Relaxed structures from a DFT study of C on Si's site near the interface of nitrided SiO2 on the polar faces of 4H-SiC

They can include metastable forms and reference structures, such as a clean host or a free molecule. Learned potentials proposed many of the starting structures, and made any amorphous part.

A periodic cell (C84H3N13O62Si121, charge +2), relaxed in r2SCAN:
283
Lattice="11.0972 0 0 -0.4268 11.089 0 -0.4669 -0.38 26.8402" pbc="T T T"
C 8.017 0.673 0.555
C 3.25 7.283 0.631
C 2.111 2.103 0.689
N 0.051 0.123 0.838
C 10.125 2.958 0.798
C 1.249 4.965 0.804
C 6.318 6.489 0.756
N 5.045 1.392 0.918
N 5.446 9.563 0.869
N 2.557 10.3 0.932
N 7.078 3.582 0.974
N 4.206 4.297 0.956
N 9.154 5.727 1.005
C 10.34 10.029 1.044
N 8.365 8.67 1.093
Si -0.212 6.104 1.19
Si 9.666 1.255 1.344
Si 5.05 7.849 1.287
Si 7.114 10.004 1.31
Si 1.782 0.441 1.365
Si 6.696 1.898 1.368
Si 3.798 2.619 1.356
Si 0.788 3.295 1.42
Si 8.733 4.092 1.446
Si 5.835 4.762 1.444
Si 2.933 5.489 1.401
Si 2.293 8.675 1.437
Si 4.248 10.802 1.369
Si 8.004 6.963 1.476
C 9.53 9.211 1.698
C -0.129 6.328 3.119
C 1.575 0.381 3.213
C 9.685 1.114 3.211
C 3.716 2.588 3.245
C 4.978 7.769 3.192
C 1.971 8.515 3.206
C 9.98 9.206 3.181
C 7.101 10.025 3.214
C 4.152 10.742 3.246
C 6.712 1.847 3.253
C 0.745 3.327 3.272
C 8.815 4.062 3.302
C 5.841 4.813 3.302
C 2.872 5.563 3.258
C 7.944 7.001 3.317
Si 1.562 6.769 3.846
Si 0.667 9.747 3.824
Si 6.271 0.147 3.913
Si 3.294 0.874 3.902
Si 0.295 1.613 3.887
Si 8.399 2.345 3.917
Si 5.421 3.081 3.914
Si 2.451 3.826 3.905
Si 10.539 4.57 3.859
Si 4.569 6.051 3.906
Si 9.659 7.475 3.89
Si 6.686 8.278 3.888
Si 3.739 9.027 3.889
Si 8.772 10.5 3.897
Si 7.533 5.287 3.956
C 10.542 4.582 5.749
C 1.565 6.786 5.74
C 0.689 9.732 5.716
C 6.261 0.133 5.794
C 3.275 0.867 5.778
C 0.288 1.603 5.762
C 8.406 2.34 5.79
C 5.421 3.083 5.79
C 2.44 3.83 5.777
C 7.539 5.305 5.814
C 4.566 6.057 5.782
C 9.679 7.522 5.763
C 6.679 8.274 5.776
C 3.693 9.002 5.768
C 8.815 10.477 5.768
Si 1.562 0.365 6.391
Si 9.681 1.107 6.413
Si 6.696 1.855 6.436
Si 3.715 2.598 6.417
Si 0.725 3.339 6.393
Si 8.829 4.08 6.408
Si 5.835 4.813 6.436
Si 2.859 5.56 6.404
Si -0.137 6.298 6.401
Si 7.964 7.034 6.424
Si 4.979 7.772 6.428
Si 1.979 8.505 6.398
Si 10.096 9.246 6.408
Si 7.107 9.99 6.431
Si 4.126 10.73 6.428
C 1.569 0.354 8.262
C 9.68 1.098 8.275
C 6.696 1.858 8.309
C 3.719 2.598 8.283
C 0.722 3.334 8.267
C 8.823 4.083 8.271
C 5.833 4.816 8.31
C 2.861 5.56 8.276
C -0.143 6.303 8.269
C 7.972 7.038 8.305
C 4.978 7.773 8.305
C 1.987 8.506 8.292
C 10.106 9.25 8.291
C 7.114 9.988 8.306
C 4.125 10.722 8.308
Si -0.128 -0.115 8.939
Si 7.975 0.624 8.947
Si 4.984 1.363 8.948
Si 2.019 2.073 8.884
Si 10.085 2.833 8.873
Si 7.122 3.59 8.943
Si 1.152 5.09 8.889
Si 9.26 5.799 8.937
Si 8.401 8.764 8.948
Si 4.128 4.324 8.953
Si 6.26 6.541 8.951
Si 3.271 7.274 8.954
Si 0.279 8.014 8.95
Si 5.406 9.489 8.957
Si 2.414 10.228 8.954
C 2.032 2.061 10.74
C 10.078 2.83 10.715
C 1.155 5.101 10.746
C -0.119 -0.106 10.836
C 7.978 0.628 10.833
C 4.981 1.362 10.834
C 7.13 3.594 10.829
C 9.264 5.796 10.832
C 6.265 6.541 10.838
C 8.406 8.773 10.833
C 5.403 9.479 10.847
C 4.134 4.325 10.854
C 3.267 7.266 10.856
C 0.27 8.011 10.853
C 2.412 10.222 10.859
Si 0.723 3.329 11.16
Si 9.701 1.138 11.446
Si 8.858 4.059 11.448
Si 7.981 7.042 11.448
Si 1.579 0.388 11.509
Si 6.69 1.869 11.451
Si 3.692 2.596 11.469
Si 5.856 4.817 11.488
Si 2.834 5.536 11.499
Si -0.129 6.27 11.499
Si 4.974 7.746 11.502
Si 1.974 8.489 11.496
Si 10.109 9.273 11.487
Si 7.11 9.994 11.466
Si 4.129 10.721 11.471
C 0.728 3.324 12.881
C 9.718 1.165 13.338
C 6.676 1.879 13.315
C 7.991 7.052 13.309
C 7.102 10.003 13.348
C 3.68 2.606 13.374
C 8.894 4.045 13.361
C 5.897 4.827 13.397
C 2.818 5.499 13.436
C 4.959 7.718 13.418
C 1.959 8.479 13.377
C 10.104 9.305 13.393
C 4.128 10.707 13.356
C 1.584 0.41 13.494
C -0.134 6.247 13.45
Si 0.351 1.833 13.907
Si 8.399 2.353 13.935
Si 2.206 3.73 13.901
Si -0.381 4.377 13.912
Si 7.657 5.325 13.939
Si 3.675 8.979 13.939
Si 6.248 0.155 13.958
Si 3.326 0.883 14.015
Si 5.415 3.124 14.001
Si 9.668 7.576 13.975
Si 6.69 8.258 13.982
Si 8.796 10.548 13.957
Si 4.547 5.959 14.068
Si 1.561 6.727 14.103
Si 0.71 9.738 14.083
C 0.728 3.292 15.203
H 6.699 8.25 15.462
O 3.633 0.967 15.637
O 8.384 2.187 15.573
O 7.957 5.443 15.551
O 3.48 8.942 15.561
O 8.548 10.734 15.59
N 6.296 0.406 15.7
O 4.562 5.683 15.708
N 9.499 7.766 15.687
N 5.371 3.103 15.76
N 0.73 9.424 15.828
N 1.633 6.793 15.883
Si 7.919 0.751 16.208
Si 5.051 1.462 16.304
H 0.711 3.266 16.292
Si 2.131 8.439 16.312
Si 8.993 6.304 16.453
Si 5.016 4.497 16.748
O 10.372 5.438 16.72
Si -0.627 8.772 16.714
Si 0.617 6.255 17.21
O 6.126 5.162 17.743
O 0.033 7.689 17.744
O 7.917 0.869 17.787
O 3.91 3.932 17.837
O 8.241 6.735 17.788
O 2.592 8.431 17.838
O 9.75 9.69 17.837
O 4.9 1.513 17.92
Si 6.881 6.34 18.552
O 1.155 5.669 18.654
O 5.974 7.678 18.687
O 0.299 0.639 18.841
Si 4 2.595 18.76
O 2.522 2 19.01
Si 10.014 10.468 19.224
Si 7.632 0.391 19.294
Si 2.485 8.857 19.377
O 6.04 10.345 19.352
O 2.098 10.426 19.41
Si 1.734 0.739 19.591
Si 5.551 8.833 19.741
O 9.017 -0.228 19.814
O 7.422 5.836 19.993
O 3.965 8.768 20.01
O 10.117 6.252 20.103
Si 0.658 6.409 20.054
O 1.449 7.845 20.126
O 7.427 1.74 20.163
O 4.659 2.821 20.213
O -0.379 9.789 20.565
Si 8.811 5.541 20.772
O 8.938 3.912 20.893
O 6.249 8.426 21.142
O 1.415 0.849 21.197
Si 7.938 2.719 21.358
O 1.069 5.724 21.486
Si 5.148 2.626 21.73
Si 0.206 10.65 21.827
O 6.566 3.386 21.936
O 5.444 1.081 22.16
O 7.564 10.448 22.166
O 8.664 6.144 22.272
O 8.672 1.843 22.524
Si 6.603 9.199 22.491
O 3.991 3.141 22.73
O 10.526 0.01 22.79
O 1.25 9.879 22.816
Si 8.975 0.321 22.99
Si 1.311 5.843 23.064
O 5.288 9.783 23.233
O 2.456 6.939 23.409
Si 5.274 0.218 23.508
Si 7.806 6.651 23.52
O 7.36 8.187 23.461
O 1.843 4.415 23.578
O 6.487 5.72 23.713
O 3.713 0.229 23.856
Si 3.208 3.689 24.01
O 0.064 6.263 24.024
Si 2.043 10.351 24.144
O 8.642 -0.013 24.575
O 6.126 0.806 24.791
O 4.235 4.694 24.768
Si 5.35 5.858 24.831
O 4.65 7.327 24.768
Si 3.055 7.548 24.762
O 8.711 6.647 24.859
O 2.598 9.067 24.948
O 2.668 2.55 25.04
O 1.532 0.12 25.153
O -0.049 2.132 25.244
Si 10.122 6.015 25.23
O 8.241 2.327 25.37
O 9.904 4.415 25.407
Si 7.592 0.82 25.488
Si 1.461 1.662 25.645
Si 9.708 2.87 25.8
O 2.524 6.72 26.091
O 6.162 5.835 26.233
H 0.871 4.531 26.555
O -0.507 6.703 26.686

A periodic cell (C84H3N13O62Si121, charge +2), relaxed in r2SCAN:
283
Lattice="11.0972 0 0 -0.4268 11.089 0 -0.4669 -0.38 26.8402" pbc="T T T"
C 8.017 0.653 0.554
C 3.154 7.347 0.644
C 2.107 2.122 0.688
C 10.133 2.901 0.798
C 1.228 4.962 0.809
C 6.302 6.523 0.751
N 5.048 1.408 0.922
N 5.454 9.571 0.874
N 2.576 10.364 0.935
N -0.307 11.047 0.883
N 7.073 3.583 0.975
N 4.196 4.328 0.957
N 9.137 5.712 1.013
N 8.482 8.716 1.124
C -0.305 9.757 1.083
Si -0.228 6.09 1.188
Si 9.705 1.161 1.323
Si 4.987 7.872 1.278
Si 7.114 10.017 1.315
Si 1.795 0.464 1.376
Si 6.695 1.9 1.367
Si 3.799 2.64 1.352
Si 0.786 3.289 1.42
Si 8.731 4.064 1.444
Si 5.831 4.779 1.44
Si 2.906 5.527 1.402
Si 2.021 8.771 1.369
Si 4.237 10.811 1.373
Si 8.005 6.97 1.482
C 9.662 9.134 1.731
C -0.133 6.333 3.124
C 10.012 9.177 3.145
C 1.595 0.4 3.234
C 9.704 1.089 3.208
C 3.722 2.598 3.245
C 4.97 7.772 3.188
C 1.98 8.533 3.208
C 7.109 10.013 3.211
C 6.723 1.842 3.253
C 0.747 3.326 3.274
C 8.822 4.052 3.301
C 5.841 4.815 3.3
C 2.863 5.571 3.262
C 7.939 7 3.318
C 4.159 10.744 3.253
Si 1.566 6.794 3.843
Si 0.709 9.758 3.841
Si 6.268 0.145 3.914
Si 3.307 0.883 3.91
Si 0.31 1.61 3.894
Si 8.41 2.334 3.911
Si 5.427 3.082 3.911
Si 2.454 3.833 3.905
Si 10.545 4.566 3.862
Si 4.564 6.056 3.902
Si 9.643 7.445 3.908
Si 6.67 8.269 3.887
Si 3.718 9.023 3.876
Si 8.76 10.502 3.894
Si 7.532 5.276 3.953
C 1.568 6.79 5.742
C 0.697 9.737 5.729
C 6.272 0.129 5.794
C 3.286 0.869 5.785
C 0.295 1.604 5.767
C 8.415 2.333 5.786
C 5.429 3.082 5.789
C 2.445 3.83 5.779
C 10.547 4.58 5.751
C 7.545 5.302 5.812
C 4.569 6.056 5.781
C 9.681 7.519 5.768
C 6.68 8.269 5.776
C 3.699 9.003 5.766
C 8.827 10.464 5.758
Si 1.573 0.368 6.397
Si 9.692 1.105 6.41
Si 6.703 1.852 6.434
Si 3.722 2.598 6.42
Si 0.732 3.339 6.396
Si 8.836 4.076 6.407
Si 5.837 4.812 6.435
Si 2.862 5.561 6.403
Si -0.127 6.295 6.403
Si 7.963 7.031 6.428
Si 4.977 7.772 6.428
Si 1.99 8.506 6.402
Si 10.109 9.242 6.414
Si 7.11 9.982 6.429
Si 4.133 10.724 6.429
C 1.576 0.354 8.267
C 9.685 1.091 8.272
C 6.702 1.855 8.308
C 3.725 2.598 8.286
C 0.727 3.332 8.269
C 8.828 4.08 8.27
C 5.838 4.814 8.309
C 2.866 5.559 8.277
C -0.139 6.301 8.271
C 7.976 7.035 8.306
C 4.982 7.77 8.306
C 1.993 8.505 8.296
C 10.112 9.247 8.293
C 7.121 9.984 8.304
C 4.132 10.72 8.31
Si -0.121 -0.117 8.941
Si 7.98 0.621 8.946
Si 4.99 1.361 8.949
Si 2.026 2.072 8.887
Si 10.09 2.83 8.871
Si 7.127 3.587 8.943
Si 1.157 5.088 8.891
Si 9.265 5.795 8.937
Si 8.406 8.761 8.949
Si 4.133 4.323 8.953
Si 6.263 6.539 8.952
Si 3.276 7.272 8.957
Si 0.286 8.011 8.953
Si 5.411 9.486 8.958
Si 2.421 10.226 8.957
C 2.037 2.059 10.742
C 10.082 2.826 10.714
C 1.159 5.098 10.747
C -0.115 -0.109 10.837
C 7.983 0.625 10.832
C 4.986 1.359 10.834
C 7.134 3.591 10.829
C 9.268 5.793 10.832
C 6.27 6.538 10.839
C 8.41 8.77 10.834
C 5.408 9.477 10.847
C 4.139 4.323 10.855
C 3.271 7.264 10.858
C 0.274 8.008 10.855
C 2.417 10.22 10.861
Si 0.727 3.326 11.16
Si 9.705 1.135 11.446
Si 8.861 4.056 11.448
Si 7.985 7.039 11.449
Si 1.584 0.386 11.511
Si 6.694 1.866 11.451
Si 3.697 2.594 11.47
Si 5.859 4.815 11.488
Si 2.838 5.534 11.501
Si -0.125 6.268 11.5
Si 4.979 7.744 11.503
Si 1.978 8.487 11.498
Si 10.114 9.27 11.489
Si 7.114 9.991 11.467
Si 4.134 10.719 11.472
C 0.731 3.321 12.882
C 9.722 1.162 13.339
C 6.679 1.876 13.315
C 7.994 7.049 13.309
C 7.106 10 13.348
C 3.684 2.603 13.374
C 8.898 4.042 13.361
C 5.9 4.824 13.397
C 2.821 5.496 13.436
C 4.963 7.715 13.419
C 1.962 8.476 13.378
C 10.108 9.302 13.393
C 4.132 10.704 13.357
C 1.588 0.407 13.495
C -0.132 6.245 13.45
Si 0.354 1.83 13.908
Si 8.402 2.35 13.935
Si 2.209 3.727 13.901
Si -0.378 4.374 13.913
Si 7.66 5.322 13.938
Si 3.678 8.976 13.941
Si 6.251 0.152 13.958
Si 3.33 0.88 14.016
Si 5.418 3.121 14.001
Si 9.671 7.574 13.975
Si 6.694 8.255 13.983
Si 8.8 10.545 13.957
Si 4.55 5.956 14.068
Si 1.563 6.723 14.104
Si 0.714 9.734 14.084
C 0.731 3.289 15.204
H 6.703 8.248 15.463
O 3.635 0.963 15.638
O 8.387 2.184 15.573
O 7.957 5.44 15.55
O 3.482 8.937 15.563
O 8.55 10.732 15.59
N 6.299 0.403 15.7
O 4.561 5.678 15.707
N 9.5 7.764 15.686
N 5.373 3.099 15.759
N 0.733 9.42 15.829
N 1.633 6.788 15.883
Si 7.921 0.749 16.208
Si 5.054 1.459 16.304
H 0.714 3.263 16.292
Si 2.133 8.433 16.313
Si 8.992 6.303 16.453
Si 5.016 4.492 16.747
O 10.369 5.435 16.719
Si -0.627 8.77 16.714
Si 0.615 6.251 17.211
O 6.126 5.158 17.739
O 0.032 7.686 17.744
O 7.916 0.869 17.788
O 3.91 3.927 17.836
O 8.237 6.736 17.785
O 2.594 8.418 17.84
O 9.748 9.688 17.835
O 4.903 1.51 17.92
Si 6.877 6.338 18.548
O 1.147 5.663 18.655
O 5.965 7.675 18.68
O 0.294 0.638 18.838
Si 3.999 2.589 18.759
O 2.521 1.991 19
Si 10.011 10.465 19.222
Si 7.627 0.387 19.293
O 6.036 10.34 19.346
Si 2.481 8.849 19.377
O 2.091 10.417 19.399
Si 1.732 0.732 19.585
Si 5.546 8.829 19.736
O 9.013 -0.233 19.811
O 7.414 5.833 19.988
O 3.96 8.765 20.011
O 10.107 6.251 20.105
Si 0.649 6.404 20.056
O 1.444 7.838 20.126
O 7.419 1.734 20.164
O 4.652 2.813 20.215
O -0.382 9.786 20.561
Si 8.8 5.535 20.771
O 8.929 3.906 20.887
O 6.25 8.421 21.134
O 1.417 0.843 21.191
Si 7.929 2.715 21.357
O 1.056 5.714 21.485
Si 5.14 2.623 21.734
Si 0.203 10.648 21.823
O 6.558 3.384 21.935
O 5.436 1.079 22.168
O 7.555 10.448 22.16
O 8.641 6.13 22.273
O 8.663 1.841 22.526
Si 6.599 9.196 22.483
O 3.983 3.142 22.729
O 10.52 0.014 22.778
O 1.241 9.876 22.815
Si 8.969 0.318 22.985
Si 1.288 5.829 23.066
O 5.279 9.773 23.222
O 2.421 6.933 23.418
Si 5.265 0.205 23.51
Si 7.78 6.644 23.515
O 7.36 8.188 23.455
O 1.826 4.401 23.574
O 6.446 5.735 23.704
O 3.706 0.213 23.862
Si 3.195 3.687 24.008
O 0.027 6.232 24.017
Si 2.027 10.348 24.149
O 8.64 -0.027 24.568
O 6.12 0.783 24.796
O 4.212 4.699 24.768
Si 5.319 5.868 24.834
O 4.607 7.331 24.787
Si 3.009 7.54 24.779
O 8.676 6.619 24.859
O 2.667 2.544 25.038
O 2.559 9.061 24.961
O 1.518 0.124 25.149
O -0.05 2.131 25.23
Si 10.089 5.99 25.226
O 8.232 2.305 25.376
O 9.875 4.394 25.425
Si 7.588 0.796 25.486
Si 1.457 1.663 25.645
Si 9.703 2.843 25.802
O 2.468 6.714 26.098
O 6.139 5.84 26.231
H 0.854 4.532 26.56
O -0.545 6.686 26.679

A periodic cell (C84H3N13O62Si121, charge +2), relaxed in r2SCAN:
283
Lattice="11.0972 0 0 -0.4268 11.089 0 -0.4669 -0.38 26.8402" pbc="T T T"
C 7.927 0.797 0.553
C 3.261 7.254 0.635
C 2.027 1.995 0.717
C 6.306 6.441 0.724
C 10.139 2.857 0.777
C 1.251 4.913 0.801
N 4.996 1.386 0.928
N 9.197 5.527 0.949
N 8.926 8.096 0.897
N 5.418 9.592 0.866
N 7.045 3.579 0.977
N 4.171 4.252 0.959
N 2.5 10.271 0.972
Si -0.216 6.069 1.139
C 8.683 9.303 1.107
N 10.549 10.922 1.138
Si 9.646 1.184 1.338
Si 5.079 7.85 1.273
Si 7.038 10.205 1.288
Si 6.64 1.929 1.374
Si 3.738 2.576 1.369
Si 0.772 3.251 1.421
Si 8.738 3.965 1.443
Si 5.8 4.74 1.437
Si 2.922 5.46 1.401
Si 8.054 6.738 1.381
Si 4.191 10.805 1.38
Si 1.639 0.34 1.462
Si 2.335 8.643 1.473
C 9.945 9.893 1.783
C -0.115 6.351 3.074
C 10.189 9.353 3.116
C 9.666 1.165 3.23
C 7.972 7.018 3.228
C 4.999 7.78 3.177
C 2.005 8.522 3.241
C 7.127 10.049 3.203
C 1.613 0.415 3.301
C 6.7 1.861 3.261
C 3.712 2.602 3.26
C 0.74 3.339 3.276
C 8.813 4.058 3.299
C 5.844 4.828 3.294
C 2.877 5.57 3.257
C 4.156 10.752 3.261
Si 10.536 4.592 3.846
Si 1.571 6.779 3.842
Si 9.691 7.556 3.767
Si 6.713 8.282 3.836
Si 6.273 0.164 3.921
Si 3.314 0.901 3.936
Si 0.295 1.635 3.915
Si 8.388 2.366 3.936
Si 5.419 3.1 3.918
Si 2.449 3.838 3.91
Si 7.548 5.308 3.927
Si 4.577 6.064 3.898
Si 3.768 9.033 3.899
Si 0.765 9.797 3.91
Si 8.787 10.571 3.896
C 10.549 4.603 5.739
C 1.578 6.801 5.737
C 9.7 7.564 5.687
C 6.702 8.288 5.738
C 6.278 0.148 5.798
C 3.3 0.888 5.805
C 0.299 1.623 5.783
C 8.41 2.358 5.803
C 5.432 3.104 5.794
C 2.449 3.846 5.782
C 7.556 5.331 5.79
C 4.577 6.074 5.775
C 3.718 9.016 5.776
C 0.733 9.753 5.768
C 8.844 10.493 5.76
Si 1.586 0.392 6.417
Si 9.694 1.131 6.419
Si 6.705 1.874 6.443
Si 3.729 2.62 6.429
Si 0.733 3.364 6.397
Si 8.839 4.103 6.401
Si 5.851 4.836 6.427
Si 2.87 5.577 6.402
Si -0.131 6.327 6.372
Si 7.993 7.061 6.387
Si 5.005 7.785 6.418
Si 2.008 8.513 6.416
Si 10.124 9.259 6.401
Si 7.124 9.999 6.416
Si 4.145 10.745 6.441
C -0.135 6.326 8.25
C 1.585 0.376 8.279
C 9.691 1.113 8.278
C 6.705 1.874 8.314
C 3.732 2.619 8.292
C 0.732 3.355 8.269
C 8.834 4.103 8.265
C 5.849 4.835 8.303
C 2.876 5.579 8.274
C 7.992 7.059 8.28
C 4.998 7.789 8.297
C 2.008 8.519 8.303
C 10.121 9.266 8.284
C 7.131 10.002 8.295
C 4.141 10.737 8.317
Si -0.116 -0.098 8.941
Si 7.986 0.639 8.946
Si 2.031 2.096 8.892
Si 10.095 2.853 8.871
Si 7.135 3.607 8.941
Si 1.161 5.112 8.881
Si 9.273 5.819 8.925
Si 6.281 6.559 8.94
Si 0.293 8.03 8.947
Si 8.417 8.779 8.939
Si 4.995 1.381 8.955
Si 4.143 4.344 8.952
Si 3.291 7.289 8.955
Si 5.423 9.504 8.955
Si 2.43 10.244 8.962
C 2.042 2.08 10.745
C 10.086 2.846 10.713
C 1.164 5.12 10.74
C -0.11 -0.09 10.837
C 7.988 0.642 10.832
C 4.991 1.377 10.838
C 7.14 3.609 10.828
C 9.274 5.813 10.824
C 6.28 6.557 10.831
C 0.281 8.027 10.85
C 8.417 8.788 10.826
C 5.416 9.494 10.845
C 4.146 4.342 10.853
C 3.282 7.282 10.855
C 2.423 10.238 10.863
Si 0.732 3.348 11.158
Si 9.71 1.153 11.445
Si 8.867 4.076 11.446
Si 7.993 7.057 11.443
Si 1.589 0.404 11.511
Si 6.7 1.884 11.452
Si 3.703 2.613 11.471
Si 5.866 4.834 11.485
Si 2.844 5.553 11.496
Si -0.12 6.287 11.494
Si 4.988 7.76 11.5
Si 1.985 8.504 11.494
Si 10.12 9.288 11.485
Si 7.122 10.008 11.464
Si 4.141 10.735 11.472
C 0.735 3.341 12.88
C 9.726 1.18 13.339
C 6.685 1.893 13.316
C 7.999 7.066 13.303
C 7.112 10.016 13.345
C 3.688 2.62 13.374
C 8.902 4.059 13.361
C 5.904 4.84 13.396
C 2.825 5.513 13.431
C -0.127 6.263 13.446
C 4.968 7.73 13.417
C 1.967 8.493 13.374
C 10.112 9.319 13.39
C 4.137 10.72 13.356
C 1.591 0.425 13.493
Si 0.359 1.849 13.906
Si 8.407 2.366 13.939
Si 2.213 3.746 13.899
Si -0.374 4.393 13.911
Si 7.662 5.339 13.935
Si 3.683 8.991 13.939
Si 6.256 0.168 13.957
Si 3.333 0.896 14.014
Si 5.422 3.136 14.002
Si 9.675 7.59 13.972
Si 6.699 8.271 13.98
Si 8.805 10.562 13.956
Si 4.553 5.97 14.067
Si 1.567 6.741 14.097
Si 0.718 9.751 14.082
C 0.736 3.308 15.202
O 7.951 5.46 15.547
H 6.709 8.261 15.46
O 3.636 0.974 15.636
O 8.389 2.195 15.577
O 3.485 8.95 15.561
O 8.555 10.745 15.589
N 6.301 0.415 15.698
O 4.556 5.684 15.706
N 9.5 7.781 15.683
N 5.374 3.108 15.761
N 0.734 9.434 15.827
N 1.636 6.803 15.875
Si 7.923 0.757 16.21
Si 5.054 1.468 16.304
H 0.72 3.281 16.29
Si 2.135 8.447 16.311
Si 8.989 6.32 16.449
Si 5.009 4.498 16.749
O 10.366 5.449 16.705
Si -0.624 8.782 16.713
Si 0.616 6.26 17.195
O 6.121 5.164 17.738
O 0.033 7.691 17.737
O 7.91 0.859 17.791
O 3.905 3.927 17.839
O 8.233 6.749 17.783
O 2.592 8.438 17.839
O 9.754 9.696 17.839
O 4.895 1.513 17.92
O 1.158 5.66 18.628
Si 6.879 6.337 18.551
O 5.966 7.668 18.71
Si 3.99 2.588 18.765
O 0.283 0.642 18.866
O 2.515 1.986 19.023
Si 10.003 10.463 19.235
Si 7.618 0.375 19.295
Si 2.472 8.848 19.382
O 6.026 10.329 19.36
O 2.078 10.415 19.423
Si 1.721 0.731 19.613
O 8.998 -0.25 19.818
Si 5.537 8.821 19.762
O 7.428 5.81 19.977
Si 0.667 6.38 20.039
O 3.948 8.757 20.021
O 10.127 6.211 20.105
O 1.435 7.827 20.118
O 7.41 1.722 20.165
O 4.645 2.815 20.221
O -0.399 9.778 20.577
Si 8.809 5.511 20.766
O 8.922 3.884 20.902
O 1.4 0.831 21.22
O 6.222 8.416 21.17
Si 7.921 2.691 21.367
O 1.116 5.673 21.446
Si 5.13 2.584 21.735
Si 0.187 10.63 21.844
O 6.546 3.344 21.955
O 5.426 1.03 22.133
O 7.576 10.401 22.194
O 8.645 6.128 22.255
O 8.66 1.811 22.526
Si 6.599 9.169 22.525
O 10.515 -0.017 22.825
O 3.97 3.06 22.754
O 1.234 9.839 22.814
Si 8.963 0.298 23.018
Si 1.316 5.788 23.032
O 5.3 9.769 23.285
O 2.453 6.882 23.41
Si 5.253 0.203 23.505
Si 7.786 6.598 23.515
O 7.342 8.137 23.489
O 1.824 4.357 23.565
O 6.462 5.667 23.685
O 3.69 0.198 23.841
O 0.037 6.221 23.937
Si 3.175 3.621 24.023
Si 2.034 10.306 24.14
O 8.589 0.005 24.603
O 6.079 0.852 24.775
O 4.205 4.64 24.763
Si 5.326 5.797 24.805
O 8.7 6.542 24.845
O 4.643 7.275 24.758
Si 3.049 7.503 24.758
O 2.61 9.026 24.934
O 2.621 2.502 25.074
O 1.525 0.047 25.169
O -0.08 2.029 25.222
Si 10.139 5.943 25.172
O 8.212 2.365 25.355
O 9.974 4.341 25.355
Si 7.537 0.875 25.484
Si 1.423 1.581 25.665
Si 9.712 2.819 25.781
O 2.521 6.698 26.1
O 6.141 5.772 26.205
H 0.891 4.472 26.554
O -0.455 6.613 26.608
